Calculated properties

Calculations on monoclinic ordered In0.4Ga0.4Al0.2P in Cm, No. 8 with PBE+D3(BJ) yield a theoretical widest gap near the Fermi level of 0.927 eV and a theoretical gap between filled and empty levels of 0.927 eV.

With revPBE, we obtain for NaTl-type ZnLi (111) (t_film = 17.8 Å) a work function of 2.18 eV.

Calculations on rhombohedral ZnGeN2 (10-10) in R-3m, No. 166 (t_film = 5.1 Å) with HSE06+D3(BJ) yield a work function of 5.74 eV.

With DFT-LDA, we obtain for orthorhombic Ga3AsSb2 (100) in Imm2, No. 44 (t_film = 8.6 Å) a theoretical smallest direct gap of 0.834 eV.

With GGA-PBEsol, we obtain for substitutional Sn in diamond-cubic Ge in Fd-3m, No. 227 (1 in every 32 substituted) a substitution energy of 0.20 eV.

With GGA-PBEsol, we obtain for vacancy-ordered double perovskite SnCs2Cl6 (110) in Fm-3m, No. 225 (t_film = 7.3 Å) a mean distance to the nearest neighbour of 2.679 Å, a distance between the film's outermost nuclei of 6.931 Å and a shortest distance between two atoms of 2.419 Å.

With r²SCAN, we obtain for a neutral H interstitial in Sc2InAlO6 in R3 (40-atom cell, from the pure elements) a defect formation energy of 2.71 eV.

With DFT-LDA, we obtain for a sheet of MnPSe3 in C2/m (1 layer) (remark: doubtful: it includes the strain energy of another functional's geometry) an energy of formation of -0.15 eV per atom.

Calculations on tetragonal ordered Zn0.5Cd0.5O in P-4m2, No. 115 with MACE-MPA-0+D3(BJ) (machine-learned potential) yield a highest zone-centre vibration of the computed cell of 489.2 cm⁻¹ and an energy of mixing from ZnO and CdO in the F-43m structure of 14.77 meV/atom.

With SevenNet-0+D3(BJ) (machine-learned potential), we obtain for tetragonal ordered RbAl0.5Ga0.5O2 in I-4m2, No. 119 a volume of 17.4 Å³ per atom.

Measurements on HfC (phase not stated) find a mean surface energy of 2.13 J/m² (1723 K, multiphase equilibrium). With GGA-PBEsol, we obtain for hexagonal HfC (11-20) in P6_3mc, No. 186 (t_film = 3.8 Å) a surface energy of 1.80 J/m².

With GGA-PBE, we obtain for trigonal Be2CaCS in P3m1, No. 156 (+1.2% biaxial strain in the (0001) plane, indexed on the ordered cell) a theoretical widest gap near the Fermi level of 1.294 eV and a theoretical gap between filled and empty levels of 1.294 eV.